r2SCAN run on ordered Sc₃SbTe₀.₅Se₁.₅ in C2/m finished: mean Bader charge (Sc) = 1.57 e, mean Bader charge (Sb) = -1.65 e, mean Bader charge (Te) = -1.35 e, mean Bader charge (Se) = -1.59 e